Formula	Symmetry	Theory	Total magnetic moment per atom [μB per atom]
Li4OBr2	I4/mmm	GGA-PBE	0.00
Cs4Rb2Br3Cl3	I4/mmm	r2SCAN+rVV10	0.00
Sr2LuTaO6	R-3	r2SCAN meta-GGA	0.00
Pd3P	Pnma	r2SCAN meta-GGA	0.00
Li5SrMgN3	R3m	r2SCAN meta-GGA	0.00
NaNi2FeO6	P-1	r2SCAN meta-GGA	0.00
LiVMoO4	Imma	r2SCAN meta-GGA	0.00
Mn2FeGe2	Pnma	r2SCAN meta-GGA	1.77
Zr2RhIn8	P4/mmm	r2SCAN meta-GGA	0.00
AcCrAsF	P4/nmm	r2SCAN meta-GGA	0.00
GdNiP	P63/mmc	r2SCAN meta-GGA	2.43
HfAg	P4/nmm	r2SCAN meta-GGA	0.00